Formula & Symmetry & Method & Result & measured \\
\hline
trigonal Cu2ScInO4 & P-3m1 & r²SCAN & electron density-of-states effective mass 0.55 m_e; effective density of states at the conduction band edge at 300 K 1e+19 per cm³; spacing of the two lowest CBs 2.36 eV; effective mass (holes) 2.7 m_e; DOS effective mass m*_DOS (holes) 13 m_e; N_V (300 K) 1.2e+21 per cm³ & - \\
C6H5IO & P21/c & r2SCAN+rVV10 & average net Bader charge per C atom -0.08 e; average net Bader charge per H atom 0.07 e; average net Bader charge per O atom -1.10 e; average net Bader charge per I atom 1.20 e & - \\
orthorhombic Ba(H2S)(SH)2 & Pmc21 & r2SCAN+rVV10 & mean Ba Bader volume 27.0 Å³; mean H Bader volume 6.4 Å³; mean S Bader volume 31.3 Å³ & - \\
orthorhombic BaLaPdSe3 & Cmcm & r2SCAN+rVV10 & electric field gradient V_zz at Ba -2.71 ×10²¹ V/m²; (V_xx − V_yy)/V_zz at the Ba site 0.58; magnitude of e²qQ/h at the Ba site 15.5 MHz; position of the highest-frequency peak in the barium NQR spectrum 8.17 MHz; electric field gradient V_zz at La 2.01 ×10²¹ V/m²; (V_xx − V_yy)/V_zz at the La site 0.17 & - \\
Mg2Au3Bi & P4/mmm & r²SCAN & CIELAB lightness L* 86; CIE 1976 a* coordinate 4; CIELAB b* -3; CIE 1976 a,b chroma 5 & - \\
tetragonal C8H9F8N4NiSb & P4/nmm & r2SCAN+rVV10 & electron density-of-states effective mass 4.7 m_e; effective density of states at the conduction band edge at 300 K 2.6e+20 per cm³; separation between the lowest conduction band and the next one of the same spin 0.00 eV; effective mass (holes) 22 m_e; DOS effective mass m*_DOS (holes) 16 m_e; N_V (300 K) 1.5e+21 per cm³ & - \\
monoclinic Y2TeSeS & C2/m & r2SCAN+rVV10 & effective hole mass along a direction tilted 15° from the normal to the a–b plane 0.42 m_e; hole effective mass along the b axis 1.4 m_e; m_h at 15° to [100] 1.5 m_e & - \\
monoclinic Pd8Ge2P & C2/m & r²SCAN & shear modulus of elasticity 35.3 GPa; elastic modulus 98.9 GPa; lateral contraction ratio ν 0.40; mass density 10.4 g/cm^3; bulk modulus of elasticity 164 GPa; universal elastic anisotropy (A_U) 1.7 & - \\
monoclinic Sc6SeS5 & C2/m & r²SCAN & electric field gradient V_zz at Se -0.59 ×10²¹ V/m²; (V_xx − V_yy)/V_zz at the Se site 0.52 & - \\
monoclinic Sr2CoF6 & P21/c & r2SCAN+U & linear pressure coefficient of E_g -8.4 meV/GPa; calculated volume deformation potential of the band gap a_V 0.31 eV; calculated derivative of the smallest direct gap with respect to ln V 0.20 eV; log-log slope of magnetic moment versus volume -0.01; bulk modulus of elasticity 37.1 GPa & - \\
monoclinic C5H4O2N2 & P21/m & r2SCAN+rVV10 & single-crystal elastic constant C44 3.4 GPa; single-crystal elastic constant C55 33.3 GPa; single-crystal elastic constant C66 2.0 GPa; single-crystal elastic constant C15 -0.4 GPa; single-crystal elastic constant C25 1.8 GPa; single-crystal elastic constant C35 -30.3 GPa & - \\
cubic Y3Al & Pm-3m & r²SCAN & calculated band gap E_g 0.0 eV & - \\
rhombohedral LaScSe2 & R-3m & r²SCAN & reflection dip wavelength λ_dip 430 nm; dip reflectivity R_dip 10 % & - \\
tetragonal Sr2Cu2ZnO2Se2 & I4/mmm & r2SCAN + SOC & VB spin splitting 0.00 meV; valence-band spin-splitting coefficient α 0.00 eV Å; spin splitting of the conduction band 0.00 meV; conduction-band spin-splitting constant α 0.00 eV Å & - \\
CoGaBrCl4 & P-1 & r2SCAN+U+rVV10 & ΔE_f -1.1 eV per atom & - \\
orthorhombic NaYb2OsO6 & Pmn21 & r²SCAN & 5d orbital population per Yb atom (occupied states) 1.1; Yb 5d-band center vs. VBM (occupied states) -4.13 eV; 4f orbital population per Yb atom (occupied states) 13.2; Yb 4f-band center vs. VBM (occupied states) -1.55 eV; 5d orbital population per Os atom (occupied states) 5.2; Os 5d-band center vs. VBM (occupied states) -4.67 eV & - \\
tetragonal Sc3RuPt2 & P4/mmm & r²SCAN & density of states at the Fermi energy 0.33 per eV per atom & - \\
tetragonal CaMn2P2 & I4/mmm & r2SCAN shifted to the HSE06 gap & calculated onset–gap separation (E_onset − E_gap) 0.46 eV; direct absorption onset at α = 10 μm⁻¹ 1.36 eV; direct optical absorption coefficient α at λ = 589 nm 24 per μm; ideal solar cell efficiency η (thickness L = 0.5 μm, direct absorption) 17.0 % & - \\
tetragonal BaZnIn2Al & I-4m2 & r²SCAN & plasma energy ħω_p 4.47 eV; rms electron group velocity at E_F 7.56 ×10⁵ m/s; electrical resistivity times electron MFP 19.6 ×10⁻¹⁶ Ω m²; lowest plasma frequency ω_p 3.67 eV; ω_p,max 4.81 eV; best-axis ρλ 17.5 ×10⁻¹⁶ Ω m² & - \\
hydrodresserite (BaAl2(CO3)2(OH)4·3H2O) & - & r2SCAN+rVV10 & 2p orbital population per C atom (occupied states) 1.4; C 2p-band center vs. VBM (occupied states) -5.51 eV; 2p orbital population per O atom (occupied states) 5.0; O 2p-band center vs. VBM (occupied states) -2.98 eV & - \\
monoclinic Sc6GaP2Se3 & C2/m & r²SCAN & single-crystal elastic constant C11 185 GPa; single-crystal elastic constant C12 34.7 GPa; single-crystal elastic constant C13 38.2 GPa; single-crystal elastic constant C22 153 GPa; single-crystal elastic constant C23 74.3 GPa; single-crystal elastic constant C33 153 GPa & - \\
rhombohedral In2Ta2NbS6 & R32 & r²SCAN & reflectivity for light of wavelength 450 nm 41 %; reflectivity for light of wavelength 550 nm 30 %; reflectivity for light of wavelength 633 nm 38 %; reflectivity for light of wavelength 650 nm 40 % & - \\
trigonal La3MgIn2 & P-3m1 & r²SCAN & bulk resistivity times mean free path along the axis where the product is largest 39.8 ×10⁻¹⁶ Ω m² & - \\
monoclinic ordered RbBa0.5Ca0.5Br3 & P21/c & r2SCAN+rVV10 & average net Bader charge per Rb atom 0.85 e; average net Bader charge per Ba atom 1.56 e; average net Bader charge per Ca atom 1.57 e; average net Bader charge per Br atom -0.81 e & - \\
tetragonal CsRb2SiF7 & P4/mbm & r2SCAN shifted to the HSE06 gap & direct absorption onset at α = 1 μm⁻¹ 8.17 eV; calculated onset–gap separation (E_onset − E_gap) 0.38 eV; direct absorption onset at α = 10 μm⁻¹ 10.10 eV; direct optical absorption coefficient α at λ = 589 nm 0.00 per μm; ideal solar cell efficiency η (thickness L = 0.5 μm, direct absorption) 0.0 % & - \\
monoclinic PuSn2I6 & C2/m & r2SCAN+rVV10 & Pu spin moment magnitude (with SOC) 5.35 Bohr magnetons; total m_s (with SOC) 5.82 μB per formula unit & - \\
Ba4YPd3O12 & R-3m & r²SCAN & bulk resistivity times mean free path along the axis where the product is largest 123 ×10⁻¹⁶ Ω m²; transport spin polarisation -94 % & - \\
monoclinic FeIr2Zn & C2/m & r2SCAN + SOC & MAE/V 5.12 MJ/m³; E_MAE 1.7 meV per magnetic atom; magnetocrystalline anisotropy field μ₀H_A 16 T; hardness parameter κ 3.12; theoretical (BH)_max 131 kJ/m³; net spin magnetization 0.81 T & - \\
monoclinic Rb6Au2H3Br & C2/m & r2SCAN+rVV10 & Rb–H nearest-neighbor distance 2.82 Å; smallest gold–gold separation d_min 2.89 Å; Rb–Br nearest-neighbor distance 3.33 Å & - \\
tetragonal CaCu2Zn2 & I4/mmm & r²SCAN & imaginary dielectric function ε_2 (interband only) at 0.5 eV 71; imaginary dielectric function ε_2 (interband only) at 0.75 eV 60; imaginary dielectric function ε_2 (interband only) at 1 eV 46; imaginary dielectric function ε_2 (interband only) at 1.25 eV 33; imaginary dielectric function ε_2 (interband only) at 1.5 eV 16; imaginary dielectric function ε_2 (interband only) at 2 eV 7.6 & - \\
rhombohedral Hf3MoC4 & R-3m & r²SCAN & Hf 5d partial density of states at the Fermi level per eV per Hf atom 0.099; Mo 4d partial density of states at the Fermi level per eV per Mo atom 0.74; C 2p partial density of states at the Fermi level per eV per C atom 0.15 & - \\
Pb2BiAuTe2S3 & Pmmn & r2SCAN+rVV10 & shear modulus of elasticity 21.3 GPa; elastic modulus 55.7 GPa; lateral contraction ratio ν 0.31; mass density 8.16 g/cm^3; bulk modulus of elasticity 45.3 GPa; universal elastic anisotropy (A_U) 4.3 & density 8.34 g/cm³ (buckhornite, orthorhombic, calculated from X-ray cell) \\